First-principles data

- AuPdSrSi₂ [I-4m2], (100) surface plane, d_slab = 6.5 Å: r2SCAN mean nearest-neighbour distance 2.603 Å, slab thickness d between the centres of the outermost atoms 4.696 Å, shortest interatomic contact 2.363 Å
- FeCo3Pd3 [Imm2], (010) surface, 8.9 Å film: PBEsol mean nearest-neighbour distance 2.473 Å, slab thickness d between the centres of the outermost atoms 7.371 Å, shortest interatomic contact 2.315 Å
- Al₂CaTe₄, thin film exposing the (100) face, ~12 Å thick, indexed on the ordered crystal's axes, outermost Te replaced by Se: PBEsol mean nearest-neighbour distance 2.637 Å, vertical distance between the top and bottom atoms 10.53 Å, substituent–host nearest-neighbor distance in the film 2.397 Å
- Ga₂Pt₄Sr [P4₂/mnm], (001) surface plane, d_slab = 10.0 Å: r2SCAN mean nearest-neighbour distance 2.593 Å, slab thickness d between the centres of the outermost atoms 8.164 Å, shortest interatomic contact 2.460 Å
- Sn₂SbSe₄ [Fdd2], (100) surface plane, d_slab = 10.4 Å: r2SCAN mean nearest-neighbour distance 2.669 Å, slab thickness d between the centres of the outermost atoms 9.501 Å, shortest interatomic contact 2.592 Å
- Cu₈AgPt₃, thin film exposing the (001) face, thickness ≈ 13 Å, indexed as {111} in the underlying cubic cell, Ir substituted for the outermost Cu: PBEsol mean nearest-neighbour distance 2.573 Å, vertical distance between the top and bottom atoms 11.09 Å, substituent–host nearest-neighbor distance in the film 2.578 Å
- RhIrLa₂B₂N₂ [P-4m2], (001) surface plane, d_slab = 22.5 Å: r2SCAN mean nearest-neighbour distance 1.935 Å, slab thickness d between the centres of the outermost atoms 20.13 Å, shortest interatomic contact 1.454 Å
- baddeleyite-type titanium dioxide [P2₁/c], (010) surface plane, d_slab = 4.9 Å: PBEsol mean nearest-neighbour distance 1.807 Å, slab thickness d between the centres of the outermost atoms 4.381 Å, shortest interatomic contact 1.779 Å
- Cu₄Pt₂La₃ [C2/m], (001) surface plane, d_slab = 8.0 Å: r2SCAN mean nearest-neighbour distance 2.687 Å, slab thickness d between the centres of the outermost atoms 5.961 Å, shortest interatomic contact 2.445 Å
- AlPtCa, thin film exposing the (10-10) face, ~12 Å thick, indexed on the ordered crystal's axes, outermost Ca replaced by Mg: PBEsol mean nearest-neighbour distance 2.649 Å, vertical distance between the top and bottom atoms 10.24 Å, substituent–host nearest-neighbor distance in the film 2.656 Å
- Fe₂Y₃B₂N₃ [I4/mmm], (100) surface plane, d_slab = 6.8 Å: PBEsol mean nearest-neighbour distance 1.907 Å, slab thickness d between the centres of the outermost atoms 5.202 Å, shortest interatomic contact 1.380 Å
- Ni3AgSn2Bi [Cm], (010) surface, 10.4 Å film: r2SCAN mean nearest-neighbour distance 2.562 Å, slab thickness d between the centres of the outermost atoms 8.573 Å, shortest interatomic contact 2.442 Å
- TaRuO4 [I41md], (110) surface, 9.6 Å film: r2SCAN mean nearest-neighbour distance 1.919 Å, slab thickness d between the centres of the outermost atoms 9.233 Å, shortest interatomic contact 1.850 Å
- SnSSe [C2/m], sheet, 2 layers: HSE06+D3 mean nearest-neighbour distance 2.608 Å, vertical distance between the top and bottom atoms 9.480 Å, average interlayer spacing 6.282 Å
- calcium metatantalate (CaTa₂O₆) [C2/m], (010) surface plane, d_slab = 7.6 Å: HSE06 mean nearest-neighbour distance 1.899 Å, slab thickness d between the centres of the outermost atoms 6.153 Å, shortest interatomic contact 1.776 Å
- MgSnAt4 [C2/m], sheet, 2 layers: HSE06+D3 mean nearest-neighbour distance 3.075 Å, vertical distance between the top and bottom atoms 11.01 Å, average interlayer spacing 7.294 Å
- Au3Sn2 [Fdd2], (010) surface, 7.0 Å film: r2SCAN mean nearest-neighbour distance 2.770 Å, slab thickness d between the centres of the outermost atoms 5.628 Å, shortest interatomic contact 2.711 Å
- TiW3 [Fm-3m], (110) surface, 4.4 Å film: r2SCAN mean nearest-neighbour distance 2.592 Å, slab thickness d between the centres of the outermost atoms 2.411 Å, shortest interatomic contact 2.561 Å
- InAg₂Ca [Fm-3m], (110) surface plane, d_slab = 4.9 Å: r2SCAN mean nearest-neighbour distance 2.893 Å, slab thickness d between the centres of the outermost atoms 3.108 Å, shortest interatomic contact 2.850 Å
- CoRh₄ [R-3m], (11-20) surface plane, d_slab = 6.6 Å: r2SCAN mean nearest-neighbour distance 2.520 Å, slab thickness d between the centres of the outermost atoms 5.153 Å, shortest interatomic contact 2.353 Å
- ZrHfCSb [P-3m1], (11-20) surface plane, d_slab = 8.5 Å: r2SCAN mean nearest-neighbour distance 2.389 Å, slab thickness d between the centres of the outermost atoms 7.587 Å, shortest interatomic contact 2.168 Å
- TaNbO5 [P21/m], (010) surface, 7.7 Å film: r2SCAN mean nearest-neighbour distance 1.862 Å, slab thickness d between the centres of the outermost atoms 6.297 Å, shortest interatomic contact 1.817 Å
- HgZnS2, (110) film, about 8 Å thick (on the ordered crystal's own axes), with Se for the outermost S: PBEsol mean nearest-neighbour distance 2.343 Å, vertical distance between the top and bottom atoms 6.939 Å, substituent–host nearest-neighbor distance in the film 2.378 Å
- Ta2CN [P3m1], (11-20) surface, 4.8 Å film: r2SCAN mean nearest-neighbour distance 2.019 Å, slab thickness d between the centres of the outermost atoms 3.491 Å, shortest interatomic contact 2.004 Å
- Hg₂MgS₃ [Imm2], (010) surface plane, d_slab = 12.3 Å: HSE06 mean nearest-neighbour distance 2.467 Å, slab thickness d between the centres of the outermost atoms 10.43 Å, shortest interatomic contact 2.438 Å
- PbAt₂ [P6₃mc], free-standing 2D crystal, 4-layer: r2SCAN+rVV10 mean nearest-neighbour distance 3.313 Å, vertical distance between the top and bottom atoms 25.76 Å, average interlayer spacing 7.271 Å
- AlB2-type chromium diboride [P6/mmm], (11-20) surface plane, d_slab = 5.9 Å: PBEsol mean nearest-neighbour distance 1.863 Å, slab thickness d between the centres of the outermost atoms 4.571 Å, shortest interatomic contact 1.673 Å
- RhRu₄Ti₅ [P4/mmm], (110) surface plane, d_slab = 8.6 Å: r2SCAN mean nearest-neighbour distance 2.573 Å, slab thickness d between the centres of the outermost atoms 6.640 Å, shortest interatomic contact 2.478 Å
- Y2Zn2Al, (100) film, about 10 Å thick (on the ordered crystal's own axes), with Sc for the outermost Y: PBEsol mean nearest-neighbour distance 2.692 Å, vertical distance between the top and bottom atoms 8.721 Å, substituent–host nearest-neighbor distance in the film 2.773 Å
- FeMnS₃ [P2₁/m], (010) surface plane, d_slab = 8.1 Å: PBEsol (remark: doubtful) mean nearest-neighbour distance 2.148 Å, slab thickness d between the centres of the outermost atoms 6.924 Å, shortest interatomic contact 2.072 Å
- CuNiCoTi, thin film exposing the (110) face, thickness of about 8 Å, with substitution of the outermost Cu by Al: PBEsol mean nearest-neighbour distance 2.401 Å, vertical distance between the top and bottom atoms 6.806 Å, substituent–host nearest-neighbor distance in the film 2.477 Å
- ZrTiN [C2/m], (001) surface, 19.7 Å film: r2SCAN mean nearest-neighbour distance 2.127 Å, slab thickness d between the centres of the outermost atoms 17.25 Å, shortest interatomic contact 2.028 Å